DFT results

| compound | space group | case | theory | remark | result |
|---|---|---|---|---|---|
| Sc₄N₂Te₃ | Pnma, #62 | uniaxial [100] strain of -1.5% | DFT (PBEsol) | - | E(ε) − E(0) 1.271 meV per atom; axial stress under uniaxial loading (tensile positive) -1.232 GPa |
| GaIn₅N₅As | Cm, #8 | biaxially strained by +1% in the (001) plane | PET-MAD-S 1.6 (machine-learned potential) | - | E(ε) − E(0) 1.857 meV per atom; average in-plane normal stress (+ tensile, − compressive) 1.777 GPa |
| CeCoSb2 | P4/nmm | +0.8% biaxial strain in the (110) plane | PET-OMat-S (machine-learned potential) | - | E(ε) − E(0) 1.346 meV per atom; average in-plane normal stress (+ tensile, − compressive) 1.172 GPa |
| Bi₂Zr₃Sb | Cmcm, #63 | uniaxial [010] strain of -3% | DFT (r2SCAN) | doubtful | E(ε) − E(0) 12.54 meV per atom |